According to hybrid DFT (HSE06), a (010) film of Ru2PtGa3 (about 13 Å thick ({110} on the underlying cubic axes), with Ir for the outermost Ru) (remark: doubtful) has an E_vac − EF of 4.95 eV.
According to DFT (r2SCAN), the RhNi₂Te₆(112̄0) surface [P3̄1m] (t_film = 10.1 Å) has an E_vac − EF of 4.88 eV.
At the DFT (PBEsol) level, the UCuO₄(010) surface [P2₁/c] (t_film = 9.9 Å) shows an E_vac − EF of 6.19 eV.
According to DFT (PBEsol), the Y₂SbTe(112̄0) surface [R3̄m] (t_film = 8.6 Å) has an E_vac − EF of 3.54 eV.